## PbIn₃AuNa [Pmma]
r2SCAN results
net magnetization: 0.00 Bohr magnetons per atom

## ScPbS₂ [R-3m], (10-17) face
r2SCAN results
work function Φ: 4.02 eV

## MoV₄C₄ [P2₁/c]
r2SCAN results
net magnetization: 0.00 Bohr magnetons per atom

## TiZr₂MgN₄ [R-3m]
MS2 results
calculated band gap E_g: 0.00 eV